compound & case & functional & remark & result \\
\hline
H loss from cyclo[CH(O)CHCHCH2CHCH]* to the surface, giving cyclo[CH(O)CHCHCHCHCH]* + H*, on Rh(100) & - & RPBE//rev-vdW-DF2 & not checked against measurements & energy change of the surface reaction, each species adsorbed on its own -0.22 eV \\
hydroxylated hexagonal La2O3(0001), with 10.0 OH per nm² & reaction O-H* + O-AlMeCl* → (O)2AlCl* + CH4 (later ligand exchange; following O-H* + AlMe2Cl → O-AlMeCl* + CH4; the grafted Al is bonded to one O and one OH of the surface), 1.20 nm² cell & ωB97M-V//r2SCAN+rVV10 & not checked against measurements & reaction energy to the separated products 0.78 eV; energy of reaction to the separated products, best of the sites examined -0.36 eV; ΔEr to the adsorbed product state, prior to desorption 1.08 eV \\
reaction H2* → 2 H* on Ni/Si-terminated NiSi(111) precovered with 6.9 Cl per nm² & periodic surface cell of 1.16 square nanometres & rev-vdW-DF2 & not checked against measurements; the layer rearranges into a higher form than its reference, and a lower one may exist & energy change of the surface reaction, each species adsorbed on its own 0.14 eV \\
F-terminated Si0.5Ge0.5(100)-(2×1) surface with one F per dimer atom & etch step (*Si)GeF3 + F(g) → *Si• + GeF4(g) (F• breaking the last Ge-Si back bond, from the Ge side; once the site has reacted with 2 F2), at a site where one Ge atom starts bonded to F at 1.70, F at 1.75, F at 1.75, F at 2.28, Si at 2.37 Å, 1.22 nm² cell & HSE06-D3(BJ)//r2SCAN+rVV10 & not checked against measurements; one random arrangement of the alloy & ΔE_rxn (separated reactants → separated products) -2.64 eV \\
a-Si3N4 slab carrying 4.3 F and 4.3 NH per nm² of surface & etch step (*N)SiF3 + CH3F(g) → *N(CH3) + SiF4(g) (CH3F breaking the last Si-N back bond; once the site has reacted with 2 HF), Si site with initial Si-F bond lengths of 1.57, 1.58 and 1.58 Å and Si-N of 1.67 Å, cleavage of the 1.67 Å bond, 1.16 nm² surface cell & RPBE//r2SCAN+rVV10 & not checked against measurements; its edge-sharing tetrahedra may be unusually reactive; one patch of a glass that a learned potential made; one site of one small amorphous model; the surface is metastable, as it has a lower form & ΔE (separated reactants → separated products) -0.83 eV; E(adsorbed products) − E(separated reactants) -0.70 eV; E_des of the gaseous product -0.13 eV \\
bare GaN(10-10) slab with one Si replacing the nearest like top-layer atom that is not bonded to the active site & reaction Ga(CH3)3(g) → Ga(CH3)2* + CH3* (dissociative adsorption; Ga(CH3)2 goes to the N atom and CH3 to the Ga atom) at two bonded surface atoms (bare Ga and bare N), 1.32 nm² simulation cell & HSE06-D3(BJ)//r2SCAN+rVV10 & not checked against measurements & reaction energy ΔE, separated reactants → product -2.75 eV \\
AlH(CH3)Cl* → AlHCl* + CH3* on the Al/Cu-terminated θ-CuAl2(101) surface & - & rev-vdW-DF2 & this method puts whole depositions too far uphill & energy change of the surface reaction, each species adsorbed on its own 0.16 eV \\
a-SiO2 (1 OH per 6 Si, Si36O75H6 supercell) & reaction Si-OH + HBr → Si-Br + H2O of one molecule with one Si-OH bond, at one 1.61 Å bond selected for a low transition-state energy, attacked Si coordinated by 4 O, leaving O by 1 H and 1 Si, Si–O–H angle 125° & rev-vdW-DF2 on r2SCAN+rVV10 geometries & the same calculation in r2SCAN+rVV10 missed its lab check on reaction energies; the glass is a bond-switching model & energy of reaction (referenced to the free gas and pristine glass, with the byproduct desorbed to the gas phase, negative when favorable) 0.53 eV \\
glassy Ta3N5 & reaction Ta-N + HCl → Ta-Cl + H-N of one molecule with one Ta-N bond, one site selected for a low-lying product, d(Ta–N) = 1.94 Å, ∠Ta–N–Ta = 100° and 102° involving this bond, attacked Ta with 5 N neighbors, leaving N with 3 Ta & rev-vdW-DF2 on r2SCAN+rVV10 geometries & the same calculation in r2SCAN+rVV10 missed its lab check on reaction energies; a learned potential made the glass; other bonds change too; the search is unsure in glasses with a metal; the molecule falls apart with no barrier; the attacked bond doesn't fully break & energy of reaction from the separated gas molecule and glass, negative when energetically favored -1.08 eV \\
otherwise clean Ge(001)-2×1 under +1.5% in-plane strain & reaction GeH3* → GeH2* + H* (decomposition of an adsorbed fragment; the group's H moves to a surface Ge atom that is two bonds from its site, and its Ge atom bonds to a surface Ge atom that is two bonds from its site) at the two atoms of one dimer (Ge-GeH3 and Ge-H), 2.64 nm² simulation cell & r2SCAN+rVV10 & not checked against measurements & ΔEr to the product at the lowest-energy site found -0.37 eV \\
clean 2×2 adatom–rest-atom reconstructed Si(111) & etch step F2(g) → 2 F (each on 1 Si) (F2 breaking its F-F bond), in-plane supercell area: 1.54 nm2 & RPBE//r2SCAN+rVV10 & not checked against measurements & ΔE_rxn (separated reactants → product) -8.71 eV \\
breakdown of SiF2CH3 already adsorbed on Co/Si-terminated CoSi2(110) into CH3* and SiF2* & - & rev-vdW-DF2 & not checked against measurements & energy change of the surface reaction, each species adsorbed on its own 0.27 eV \\
elementary step Ir(C2H4)2(acac)* → Ir(C2H4)2* + acac* over the Ir(100) slab & acac: acetylacetonate & r2SCAN+rVV10//rev-vdW-DF2 & this method puts whole depositions too far uphill; a bond is so stretched that an adsorbate may be little more than its pieces & energy change of the surface reaction, each species adsorbed on its own -1.24 eV \\
loss of one H atom from adsorbed NH3 to the Ru(0001) surface, leaving NH2* and H*, at a C2H5 precoverage of 5.9 per nm² & periodic surface cell of 1.02 square nanometres & r2SCAN+rVV10//rev-vdW-DF2 & not checked against measurements & energy change of the surface reaction, each species adsorbed on its own -0.15 eV \\
H-covered InN(0001) surface & reaction In(CH3)3(g) + H* → In(CH3)2* + CH4(g) (exchange with a surface group; the molecule's C atom bonds to the surface group's H atom, and the rest of the molecule stays on the surface) at a surface In atom, 0.75 ML H coverage, 1.30 nm² surface cell & r2SCAN+rVV10 & not checked against measurements; a carrier lies partly on the slab's underside; its electronic state is in doubt; other bonds change too; the product isn't quite the equation's & ΔE_rxn from the separated reactants to the separated products -1.73 eV; desorption energy of the volatile product 0.19 eV \\
reaction Mo(Cp)* → Mo* + (Cp)* on Mo/Si-terminated tetragonal MoSi2(110) & - & r2SCAN+rVV10//rev-vdW-DF2 & this method puts whole depositions too far uphill & energy change of the surface reaction, each species adsorbed on its own 1.94 eV \\
the reaction Ti(CH3)Cl3* + SiH3* → Ti(CH3)Cl2* + SiH3Cl* on Si/Ti-terminated C54-TiSi2(131) (axes a < b < c) & - & r2SCAN+rVV10//rev-vdW-DF2 & this method puts whole depositions too far uphill & energy change of the surface reaction, each species adsorbed on its own 0.25 eV \\
glassy HfSiO4 & reaction Hf-O + HBr → Hf-Br + H-O of one molecule with one Hf-O bond, at one 1.99 Å bond selected for a low transition-state energy, attacked Hf coordinated by 5 O, leaving O by 1 Si and 1 Hf, Hf–O–Si angle 109° & PBE0-D3(BJ) on r2SCAN+rVV10 geometries & the same calculation in r2SCAN+rVV10 missed its lab check on reaction energies; a learned potential made the glass; other bonds change too; the search is unsure in glasses with a metal; the attacked bond doesn't fully break & energy of reaction from the separated gas molecule and glass, negative when energetically favored -0.75 eV \\
CuCl(110) & ligand transfer Cl* + Ga(CH3)3 → CH3* + GaCl(CH3)2, which hands CH3 to a top Cu atom (originally bonded to 3 Cl), 1.60 nm² cell & RPBE//r2SCAN+rVV10 & not checked against measurements; other bonds change too; the product has a lower form; the whole slab distorted, so it may not be the real surface & ΔE_rxn (separated reactants → separated products) 0.56 eV; energy to desorb the gaseous product -0.06 eV \\
amorphous GeSe & reaction Ge-Ge + HF → Ge-F + H-Ge of one molecule with one Ge-Ge bond, at one 2.55 Å bond picked as typical, with the attacked Ge bonded to 2 Se and 2 Ge, and the leaving Ge to 3 Se and 1 Ge at angles of 105°, 115° and 132° to the bond & r2SCAN+rVV10 & this method missed its lab check on reaction energies; a learned potential made the glass & energy of reaction from the separated gas molecule and glass, negative when energetically favored 0.06 eV \\
otherwise clean InAs(110) & reaction Ga(CH3)2* → GaCH3* + CH3* (decomposition of an adsorbed fragment; the group's CH3 moves to a surface In atom that is bonded to its site, and its Ga atom bonds to a surface As atom that is two bonds from its site) at two bonded surface atoms (In-CH3 and As-Ga(CH3)2), 1.57 nm² cell & RPBE//r2SCAN+rVV10 & not checked against measurements & net energy change on reaction, ΔE 0.47 eV; ΔEr to the product at the lowest-energy site found 0.16 eV \\
α-cristobalite SiO2(101) with 4.9 single silanols per nm² & etch step (*O)2(*S)SiF + HF(g) + NH3(g) → (*O)(*S)SiF2 + *OH + NH3(g) (HF breaking the Si-O back bond, with NH3 as the proton's relay; S in place of one of the site's O neighbours), 1.63 nm² cell & HSE06-D3(BJ)//r2SCAN+rVV10 & not checked against measurements & ΔE_rxn (separated reactants → separated products) 0.14 eV; overall reaction energy at the most favorable site found, separated reactants to separated products -0.22 eV \\
AlH(CH3)2* + NiCl2* → AlH(CH3)2Cl* + NiCl* on Ni2Al3(10-11) (Al termination) & - & optB88-vdW//rev-vdW-DF2 & this method puts whole depositions too far uphill & energy change of the surface reaction, each species adsorbed on its own -0.11 eV \\
(100) LiF & ligand transfer F* + SiI4 → I* + SiFI3, which hands I to a top Li atom (originally bonded to 5 F), in-plane supercell area: 1.18 nm2 & ωB97M-V//r2SCAN+rVV10 & not checked against measurements; the product has a lower form & ΔE_rxn (separated reactants → separated products) 1.11 eV; energy to desorb the gaseous product 0.88 eV \\